Calculated properties

Al8ZnPt5Ni5Ti in I-4, no. 82 / DFT-r2SCAN / formation energy: -0.80 eV/atom
CsLa2Ni4As4O2 in I4/mmm / DFT-r2SCAN / bulk modulus: 62 GPa